First-principles data

[r2SCAN+rVV10] Mo(110) (clean surface), inhibitor layer of bis(dimethylamino)dimethylsilane (bound by SiMe2(NMe2)2 → SiC6H17N2* + ½ H2), A = 1.54 nm² per cell (remark: this method missed its lab check on layers' densities and losses; the full layer is bonded otherwise than a lone molecule): saturation uptake per unit area, until sites run out or further molecules gain over 1.5 eV less than the first = 2.0 molecules per nm²
[optB88-vdW//r2SCAN+rVV10] Ru(0001) (clean surface), inhibitor layer of butylamine (bound by BuNH2 → C4H10N* + ½ H2), A = 1.57 nm² per cell (remark: r2SCAN+rVV10 missed its lab check on layers' densities and losses): saturation uptake per unit area, until sites run out or further molecules gain over 1.1 eV less than the first = 3.2 molecules per nm²